Simulation summary

[rev-vdW-DF2//r2SCAN+rVV10] amorphous HfO₂ surface with an OH density of 6.7 nm⁻², reaction O-H* + Ta(NtBu)(NEt2)3 → O-Ta(NtBu)(NEt2)2* + HNEt2 (first ligand exchange), slab model with a 1.19 nm² lateral cell (remark: r2SCAN+rVV10 missed its lab check on barriers; a barrierless path may exist; one patch of a glass that a learned potential made; other bonds change too): ΔE‡_overall, largest rise from any state to a subsequent one, desorption step included = 0.53 eV
[r²SCAN] 3C-CSi, Mn substitutional on Si (Mn_Si), spin-polarized, total moment 2 μB at charge state +1 and 3 μB at charge state 0: ΔQ (+1/0) = 0.78 amu^½ Å, largest atom displacement on changing charge state, +1/0 = 0.07 Å
[ωB97X-D3(BJ)] gas-phase ligand exchange Rh(hfac)(CO)2 + Zn(C2H5)2 → Rh(C2H5)(CO)2 + Zn(C2H5)(hfac), hfac: hexafluoroacetylacetonate: Rh-C bond length in the first product (bond formed by the reaction) = 2.05 Å, MBO(Rh–C) for the new bond in the first product = 0.75, net atomic charge of Rh in the first product by Hirshfeld partitioning = 0.14 e, new Zn–O bond length in the second product = 1.98 Å, Mayer bond order between the newly bonded Zn and O atoms in the second product = 0.92, Hirshfeld charge on Zn in the second product = 0.54 e
[r²SCAN] a-InZnO (In:Zn = 2:1), O atom (bonded to 4 In; 3.02 Å from the defect) at interstitial H (charge -1; as H on metal; nearest metals Zn at 1.6 Å, Zn at 1.7 Å, In at 2.9 Å, In at 3.3 Å and Zn at 3.6 Å) (remark: such values missed their lab check; a learned potential made the glass; usually not the lowest form at this charge; includes a lasting rearrangement of the glass): ¹⁷O quadrupolar coupling constant C_Q = -2.71 MHz, EFG asymmetry parameter η = 0.68
[HSE06] ordered Sc₀.₁₂₅Al₀.₈₇₅N [Cm], Mo interstitial defect (Moᵢ), alloy with an ordered atomic arrangement (remark: a lower state may be missing; a charge may not be stable; a further charge may be stable; this method missed its lab check): lowest thermodynamically stable charge state = -3 e
[PBEsol on HSE06 geometries] zinc-blende Si₀.₅Ge₀.₅ [F4̄3m], Mn interstitial defect (Mnᵢ), an ordered alloy, charge 0, spin 3/2, about C3v symmetry, nucleus: Si with 4 Ge at 2.38 to 2.43 Å and 1 Mn at 2.53 Å, 2.53 Å from the atom with the most spin (remark: the ground state is unsure; the isotropic part lacks core polarization): A_iso(²⁹Si) = 4.80 MHz, silicon-29 dipolar hyperfine coupling constant (A∥ − A_iso)/2 = 1.23 MHz
[r2SCAN with half a core hole] amorphous Ga-Zn oxide (Ga:Zn = 2:1), O atom (neighbours Ga at 1.87 Å (which has 4 O), Ga at 1.94 Å (4 O), Zn at 2.06 Å (3 O), Zn at 2.07 Å (5 O); 3.0 Å from the defect) at an O vacancy (charge 0; the missing O was bonded to 2 Ga and 1 Zn; nearest metals Zn at 1.3 Å, Ga at 1.6 Å, Ga at 2.8 Å, Ga at 3.2 Å and Ga at 3.5 Å) (remark: such values missed their lab check; a learned potential made the glass; includes a lasting rearrangement of the glass): O K-edge onset energy relative to that of the same atom in the defect-free cell = 0.45 eV, O K-edge XAS spectral centroid relative to that of the same atom in the absence of the defect = 0.07 eV
[LC-ωPBE-D3(BJ)/SMD//B3LYP-D4] Si-Ge bond-breaking step in wet etching of SiGe (modeled by the Si(OH)₃-Ge(SiH₃)₃ cluster) by liquid water, microsolvated by 3 additional waters, in pure water, associative channel (remark: this method missed its lab check): Gibbs free energy of the reactant complex relative to the separated reactants at 25 °C = 4.0 kJ/mol, free-energy difference at 25 °C (first intermediate, an adduct, minus separated reactants) = 61.0 kJ/mol, relative Gibbs energy of TS2 (Si-Ge cleavage and H transfer, 25 °C, separated reactants = 0) = 69.0 kJ/mol, ΔG of the second intermediate vs. separated reactants (bond broken, new group bound to the center, 25 °C) = 49.5 kJ/mol, Gibbs free energy change from the separated reactants to the product complex at 25 °C = -60.6 kJ/mol